Simulation summary

r2SCAN+rVV10 predicts that a Si atom (in Cl4Si2; bonded to Cl and Si, and to N of the surface) of the adsorbed product of the step N-Si(SiCl3)Cl2* + H → N-Si(SiCl3)Cl* + HCl (earlier: Si2Cl6 binds at N-H and loses Cl as HCl; SiCl3 = trichlorosilyl) on β-Si₃N₄(0001) surface with 6.0 NH₂ and 6.0 NH groups per nm² (surface concentration Γ = 0.67 nm⁻²) (remark: the product may have lower forms) has a bond length Si-Cl of 2.09 Å, a bond length Si-Si of 2.36 Å, a bond length Si-N (to the surface) of 1.69 Å and a height above the adsorbate-free surface's top heavy atom of 1.5 Å.